{"formula": "corundum-type vanadium sesquioxide", "case": "under biaxial strain of -3.6% in the (10-10) plane", "xc": "PBEsol", "remark": "doubtful", "lowest ω_opt(Γ) (< 0 if imaginary) [cm-1]": 201.3}
{"formula": "orthorhombic C4HfZr3", "sg": "Cmmm, #65", "xc": "HISS", "atomic volume [Å³/atom]": 12.8}